According to r²SCAN, ScTh3P2O3N [Imm2] has a formation energy of -2.75 eV atom⁻¹.
According to HSE06, BeInAl<sub>2</sub>SiN<sub>5</sub> [No. 9] has a theoretical energy band gap of 4.53 eV.
At the r2SCAN+rVV10 level, ZnVTe₂ [C2] shows a theoretical energy band gap of 0.34 eV.
According to r2SCAN+rVV10, GdBi<sub>3</sub>O<sub>6</sub> [No. 2] has a theoretical energy band gap of 2.88 eV.
At the r2SCAN+rVV10 level, LaOsP [P4/nmm] shows a net spin moment of 0.00 Bohr magnetons per atom.
According to r²SCAN, BaAuGaSe3 [C2221] has a net spin moment of 0.00 Bohr magnetons per atom.
According to r²SCAN, a CrCl(112) slab [No. 139] (remark: perhaps lowered by a distortion) has a γ<sub>surf</sub> of 0.14 J m-2.
At the r2SCAN+rVV10 level, In<sub>2</sub>Ge<sub>2</sub>S<sub>3</sub> [No. 156] shows a formation energy of -0.53 eV atom⁻¹.
According to r2SCAN+rVV10, InAlSnO<sub>5</sub> [No. 2] has a cell volume per atom of 12.2 Å^3/atom.
At the r²SCAN level, CrSi<sub>2</sub>N<sub>4</sub> [No. 227] shows a compression modulus of 288 GPa.
At the r2SCAN+rVV10 level, an As<sub>4</sub>Te<sub>4</sub>(11-1) slab [No. 14] shows a γ<sub>surf</sub> of 0.18 J m-2.
At the r2SCAN+rVV10 level, MgRu<sub>2</sub>Te<sub>5</sub> [No. 44] shows a formation energy of -0.31 eV atom⁻¹.
According to r2SCAN+rVV10, the (011) surface of MgCdAs8 [P-1] has a γ<sub>surf</sub> of 0.72 J m-2.
When FeS2 (Pa-3) is measured, the shear modulus is 132.5 GPa (pyrite, isotropic polycrystalline average) and the Young's modulus is 299.9 GPa (pyrite). According to r²SCAN, pyrite iron(II) disulfide has a modulus of rigidity of 145 GPa and an E of 332 GPa.
At the r²SCAN level, Fe<sub>3</sub>Ru<sub>3</sub>Ag [No. 156] shows a maximum local moment m<sub>max</sub> of 2.99 μ_B, a μ_0M_s of 0.00 T, an abs(P(E<sub>F</sub>)) of 0.00 % and an energetic preference for ferromagnetism over the lowest-lying alternative ordering of -162 meV per magnetic atom.
According to r²SCAN, PtTi2O6 [Cmmm] has a ρ of 6.75 g/cm^3, an energy relative to competing phases of 17 meV per atom and a cohesive energy E<sub>c</sub> of 5.97 eV atom⁻¹.
At the r²SCAN level, YGe<sub>3</sub>N<sub>3</sub> [No. 182] shows a formation energy of -0.42 eV atom⁻¹.
At the r2SCAN+rVV10 level, AgBi<sub>2</sub>GaO<sub>5</sub> [No. 4] shows a formation energy of -1.34 eV atom⁻¹.
According to HSE06, potassium ferrite [No. 33] has a theoretical energy band gap of 4.71 eV.
According to G0W0@r2SCAN (with r2SCAN's spin-orbit coupling added), W<sub>7</sub>Se<sub>10</sub>S<sub>12</sub> [No. 1] has a theoretical smallest direct gap from G0W0 with spin-orbit coupling of 2.27 eV and a theoretical energy of the minimum direct gap above E<sub>g</sub> in G₀W₀ with SO coupling of 0.24 eV.
At the r²SCAN level, In<sub>4</sub>(C<sub>4</sub>H<sub>10</sub>S)F<sub>12</sub>·H<sub>2</sub>O [No. 1] shows a compression modulus of 37 GPa.
At the r²SCAN level, Ti2Nb3C [C2] shows a cell volume per atom of 15.6 Å^3/atom.
At the r2SCAN+U level, CuGa2O4 [Imma] shows a compression modulus of 194 GPa.
According to r²SCAN, Cr<sub>3</sub>CP [No. 63] has a formation energy of -0.24 eV atom⁻¹.
At the r²SCAN level, PaFe<sub>2</sub>Al [No. 225] shows a compression modulus of 123 GPa.
According to r²SCAN, Fe2PtH [I4mm] has a compression modulus of 195 GPa.
At the r2SCAN+U level, Fe2MoO6 [R3m] shows a ρ of 4.08 g/cm^3 and an energy relative to competing phases of 112 meV per atom.
At the r²SCAN level, BiInO3 [P-1] shows a formation energy of -1.54 eV atom⁻¹.
At the r2SCAN+rVV10 level, LiSc<sub>2</sub>O<sub>2</sub>N [No. 164] shows a formation energy of -2.91 eV atom⁻¹.
According to r²SCAN, divanadium phosphide [No. 62] has a cell volume per atom of 12.5 Å^3/atom.
At the HSE06 level, ZnCo<sub>3</sub>S<sub>4</sub> [No. 31] shows a theoretical energy band gap of 2.82 eV.
At the r²SCAN level, CsBiMoSe<sub>5</sub> [No. 129] shows a cell volume per atom of 29.7 Å^3/atom.